Simulation summary

ScRhAu2 (#139) by r2SCAN → ε_2 at 3 eV excluding the intraband (Drude) term 25, ε_2 at 5 eV excluding the intraband (Drude) term 7.6
L12 TiCo3 by r2SCAN → Curie point 892 K, T_MF 1030 K, Curie–Weiss temperature 1030 K, spin wave (SW) bandwidth W_SW 749 meV
Sr6Nb2O11 (P1) by HSE06 → theoretical band gap E_g 5.05 eV
MgPd2Cu (#139) by r2SCAN → real permittivity ε′ at 633 nm -9.4, imaginary part of the dielectric constant at a wavelength of 633 nm 17
C16H12BrN3S (#2) by r²SCAN+rVV10 → electron effective mass m* 3.30 mₑ
Ti2VAuN (P4/mmm) by r2SCAN → N 2p electron count per atom (filled states) 4.2, N 2p-band center vs. E_F (occupied states) -5.61 eV
MgIrPd2B (#123) by r2SCAN → formation enthalpy -0.43 eV per atom
Cd4CrPaO8 (R3m) by r²SCAN+U → formation enthalpy -1.98 eV per atom
LiTl2Rh3F12 (#166) by r2SCAN → Tl 6s electron count per atom (filled states) 1.9, occupied Tl 6s band center relative to the valence band maximum -3.25 eV, Tl 6p electron count per atom (filled states) 0.3, occupied Tl 6p band center relative to the valence band maximum -3.75 eV, Rh 4d electron count per atom (filled states) 7.1, occupied Rh 4d band center relative to the valence band maximum -2.12 eV
V4Ge2C (#55) by r2SCAN → real permittivity ε′ at 633 nm 3.4, imaginary part of the dielectric constant at a wavelength of 633 nm 27
Ca3Rh2Bi4 (#12) by HSE06 → theoretical band gap E_g 0.00 eV
MgZr4InN2 (P-6m2) by r2SCAN → ε_2 at 3 eV excluding the intraband (Drude) term 12, ε_2 at 5 eV excluding the intraband (Drude) term 8.5
NbRu4Sn3 (#139) by r2SCAN → V/N 16.3 Å3/atom
Cs5S2I (#140) by r²SCAN+rVV10 → V/N 43.2 Å3/atom
Na2SnF4 (#15) by r2SCAN → distance to the convex hull 63 meV/atom, E_coh 3.96 eV per atom, density 3.75 g cm⁻³, ΔH_f (incl. SOC) -2.681 eV per atom
TlAtO3 (#160) by r2SCAN → V/N 17.5 Å3/atom
C20H40CuN6O8 (P-1) by r²SCAN+rVV10 shifted to the HSE06 gap → refractive index at 589 nm in a direction 23° from the b axis 1.52, refractive index at 5° from [001] at a wavelength of 589 nm 1.67, 589 nm index of refraction with vibration direction approximately normal to (100) 1.68
C15H17ClN2O (#2) by r²SCAN+rVV10 → N 2p electron count per atom (filled states) 3.5, occupied N 2p band center relative to the valence band maximum -6.82 eV, Cl 3p electron count per atom (filled states) 5.7, occupied Cl 3p band center relative to the valence band maximum -1.84 eV
Rb2CdZnCl6 (#148) by HSE06 → theoretical band gap E_g 3.34 eV
La2Ru3 (Fdd2) by r2SCAN → formation enthalpy -0.17 eV per atom
Y3PdZn2 (#164) by r2SCAN → formation enthalpy -0.56 eV per atom
HfFeGe (#62) by r2SCAN → first-neighbor distance r(Fe–Ge) 2.47 Å, first-neighbor distance r(Hf–Ge) 2.71 Å
Rb3NaPu2Se6 (C2/m) by r²SCAN+rVV10 shifted to the HSE06 gap → n_∞ 2.40, high-frequency dielectric constant ε_∞ 5.78, 589 nm refractive index 2.84, birefringence Δn at long wavelengths 0.346, refractive-index anisotropy at 589 nm 0.784, direct absorption edge (α = 1 μm⁻¹) 1.55 eV
MgFe4(PO4)4 (#6) by r²SCAN+U → magnetic polarization J 0.081 T